Within r2SCAN+rVV10, C4H10Al3FNO13P3 (P-1, triclinic) is found to have an electron mass 3° off the [011] direction of 0.68 mₑ, an electron mass 10° off the [1−11] direction of 0.71 mₑ and an electron mass 24° off the [11−1] direction of 1.0 mₑ.
Within DFT (r2SCAN), KAcPdO3 (C2/m, monoclinic) is found to have an electron effective mass along b of 0.17 mₑ and an electron effective mass along the a axis of 1.9 mₑ.
KNaOsO4 (I-4, tetragonal) was studied in DFT (r2SCAN), where its in-plane electron effective mass m*ab equals 2.8 mₑ and its electron effective mass along c equals 5.6 mₑ.
NaAgCa2Br6 (R3, rhombohedral) was studied in r2SCAN+rVV10, where its in-plane electron effective mass m*ab equals 0.39 mₑ and its electron effective mass along c equals 0.40 mₑ.
Within r2SCAN+rVV10, C9H14Cl3HgN (Ama2) is found to have an electron effective mass along the a axis of 1.1 mₑ, an electron effective mass along b of 2.5 mₑ and an electron effective mass along c of 2.9 mₑ.
Within DFT (r2SCAN), K2Ti(BO3)2 (R-3m, rhombohedral) is found to have an in-plane electron effective mass m*ab of 1.4 mₑ and an electron effective mass along c of 3.9 mₑ.
Within r2SCAN+rVV10, RbSmTe2 (R-3m) is found to have an in-plane electron effective mass m*ab of 0.42 mₑ and an electron effective mass along c of 0.72 mₑ.
RbHSeO4 (P1) was studied in DFT (r2SCAN), where its electron effective mass along the a axis equals 0.61 mₑ, its conduction-band effective mass at 12° from the normal to the (001) plane equals 0.67 mₑ and its electron effective mass m* along a direction tilted 10° from the reciprocal axis b* equals 0.69 mₑ.
Within r2SCAN+rVV10, TlTbTe2 (R-3m, rhombohedral) is found to have an in-plane electron effective mass m*ab of 0.39 mₑ and an electron effective mass along c of 5.2 mₑ.
Within r2SCAN+U, LiAg2MnCl6 (P1, triclinic) is found to have an electron mass 4° off the [101] direction of 1.9 mₑ, an electron mass 18° off the [1−1−1] direction of 5.8 mₑ and an electron mass 18° off the [11−1] direction of 18 mₑ.
Bi6ZnO8(SO4)2 (C2) was studied in DFT (r2SCAN), where its me* (⊥ ab) equals 0.45 mₑ, its electron effective mass along b equals 0.47 mₑ and its electron effective mass along the a axis equals 6.3 mₑ.
Within r2SCAN+rVV10, C16H17ClO (P-1, triclinic) is found to have an electron effective mass m* along a direction tilted 20° from the reciprocal axis b* of 2.7 mₑ and an effective electron mass at 20° to the a direction of 12 mₑ.
Within DFT (r2SCAN), Li2BaSrAsP (P3m1, trigonal) is found to have an in-plane electron effective mass m*ab of 0.40 mₑ and an electron effective mass along c of 2.6 mₑ.
Within r2SCAN+rVV10, CsSrAs (Pnma) is found to have an electron effective mass along c of 0.42 mₑ, an electron effective mass along b of 0.53 mₑ and an electron effective mass along the a axis of 0.71 mₑ.
MgGa2Te4 (R-3m, rhombohedral) was studied in r2SCAN+rVV10, where its in-plane electron effective mass m*ab equals 0.10 mₑ and its electron effective mass along c equals 0.17 mₑ.
CsCdVBr6 (C2, monoclinic) was studied in r2SCAN+U+rVV10, where its electron effective mass along b equals 12 mₑ and its effective mass of electrons at an angle of 12° to the normal of the (100) plane equals 20 mₑ.